First-principles data

| Formula | Space group | System | Method | Remark | Result | observed |
|---|---|---|---|---|---|---|
| cubic Si(111) with a hexagonal BN(0001) overlayer | - | - | r²SCAN+rVV10 | - | smallest cross-interface atomic separation 3.01 Å | - |
| Cu on Ga2AsSb(110) | - | - | r²SCAN | - | areal energy density of the interface 0.963 J/m² | - |
| GaAs0.25Sb0.75/In0.375Al0.625As on InP(001) | - | - | HSE06 with spin–orbit coupling | - | conduction band offset ΔE_c (positive if lower in GaAs₀.₂₅Sb₀.₇₅) 0.0354 eV; valence band offset ΔE_v (positive if lower in In₀.₃₇₅Al₀.₆₂₅As) 0.942 eV; computed bandgap of GaAs₀.₂₅Sb₀.₇₅ 0.634 eV; computed bandgap of In₀.₃₇₅Al₀.₆₂₅As 1.61 eV | - |
| film of Ba₃Co on a-SiO₂ | - | - | r²SCAN | a learned potential made the glass | effective work function 2.94 eV; vacuum work function of the separated metal slab 2.29 eV | - |
| (230) orthorhombic ordered In₀.₇₅Ga₀.₂₅N surface | Pmn2₁, #31 | - | r²SCAN | - | surface energy per unit area 1.59 J/m² | - |
| R-3m PtCoO2(0001) on I4/mmm Ca4Bi2O(001) | - | - | r²SCAN+rVV10 with HSE06 band edges | this method failed a lab check: a barrier's change between two metals on one substrate | n-type Schottky barrier height 0.217 eV; p-type Schottky barrier height 0.706 eV | - |
| antiperovskite Ti₃AlN(100) contact on tetragonal BaTiO₃(100) | - | - | r²SCAN+rVV10 with HSE06 band edges | this method failed a lab check: a barrier's change between two metals on one substrate | n-type Schottky barrier height 0.357 eV; p-type Schottky barrier height 2.93 eV | - |
| cubic Sc₆Al₂N | Fm-3m, #225 | compare: mixture | LDA against the same mixture relaxed again | - | LDA decomposition energy (compound minus competing-phase mixture) 33 meV/atom | - |
| rhombohedral AlF₃(01-12) with a cubic SrF₂(111) overlayer | - | - | r²SCAN+rVV10 | - | work of separation 1.01 J/m²; smallest cross-interface atomic separation 1.77 Å; interface dipole -2.72 eV | - |
| orthorhombic PbGe₇O₁₆ | Cmmm, #65 | - | an estimate of the branch point (r²SCAN) | - | charge neutrality level above the VBM 2.58 eV | - |
| interface of K₀.₅Na₀.₅SbO₃ with PbTiO₃ on a (001) La₀.₅Y₀.₅Ga₀.₂₅Sc₀.₇₅O₃ substrate | - | - | a dielectric-dependent hybrid with spin–orbit coupling | this method failed a lab check: barrier for electrons | conduction band offset ΔE_c (positive if lower in K₀.₅Na₀.₅SbO₃) 1.90 eV | - |
| tetragonal NiF₂(101)/orthorhombic As₂SO₆(001) stack | - | - | r²SCAN+rVV10 with HSE06 band edges | - | valence band offset ΔE_v (positive if lower in As₂SO₆) 0.0278 eV; conduction band offset ΔE_c (positive if lower in As₂SO₆) 0.297 eV | - |
| CoSi₂/CdSe(10-10) Schottky contact | - | - | r²SCAN with HSE06 band edges | this method failed a lab check: a barrier's change between two contacts on one III–V crystal; this method failed a lab check: a barrier's change between two nitrides or other such compounds on Si or Ge | n-type Schottky barrier height -0.00481 eV; p-type Schottky barrier height 1.42 eV | - |
| orthorhombic SrSnO₃(010) with a fcc Au(100) overlayer | - | - | r²SCAN+rVV10 | this method failed a lab check: work of separation | work of separation 1.19 J/m² | - |
| orthorhombic BaZnF₄(010) with a TiO₂(110) (P4₂/mnm) overlayer | - | - | r²SCAN+rVV10 | - | work of separation 0.456 J/m²; smallest cross-interface atomic separation 1.91 Å; interface dipole 0.686 eV | - |
| tetragonal NiF₂(100) with a trigonal MgCl₂(0001) overlayer | - | - | r²SCAN+rVV10 | - | work of separation 0.202 J/m²; smallest cross-interface atomic separation 3.05 Å; interface dipole -0.236 eV | - |
| Pm-3m Fe4N(110) on F-43m BAs(110) | - | - | r²SCAN+rVV10 | - | smallest cross-interface atomic separation 2.07 Å; interface dipole -0.873 eV | - |
| P42/mnm SnO2(100) on P-43m Cu3NbSe4(110) | - | - | r²SCAN+rVV10 | - | work of separation 0.778 J/m²; smallest cross-interface atomic separation 1.91 Å; interface dipole 1.13 eV | - |
| film of Pt₃Si on a-HfO₂ | - | - | r²SCAN | a learned potential made the glass | vacuum work function of the separated metal slab 5.17 eV; work per unit area to separate the interface without relaxation 1.39 J/m² | - |
| fcc Ag(100) contact on cubic BP(100) | - | - | r²SCAN+rVV10 with HSE06 band edges | this method failed a lab check: a barrier's change between two metals on one substrate | n-type Schottky barrier height 1.26 eV; p-type Schottky barrier height 0.690 eV | - |
| Mo(100)/1L InSe junction | - | - | r²SCAN+rVV10 with HSE06 band edges | the sheet didn't stay whole; this method failed a lab check: a barrier's change between two contacts, against spectra | n-type Schottky barrier height 1.05 eV; p-type Schottky barrier height 1.36 eV | - |
| orthorhombic TeO₃ | Cmcm, #63 | - | r²SCAN+rVV10 | - | density ρ 5.51 g/cc; formation energy with respect to competing phases 42 meV/atom; cohesive energy (E_coh) 3.73 eV per atom | TeO3 (R-3c): density = 5.07 g/cm³ |
| Pm-3m BaSnO3(100) on C2/m Ga2O3(100) | - | - | r²SCAN+rVV10 with HSE06 band edges | - | valence band offset ΔE_v (positive if lower in Ga₂O₃) 0.442 eV; conduction band offset ΔE_c (positive if lower in Ga₂O₃) -1.14 eV | - |
| hexagonal HoMgPt | P-62m, #189 | - | r²SCAN | - | shear modulus 27 GPa; elastic modulus (E) 74 GPa | - |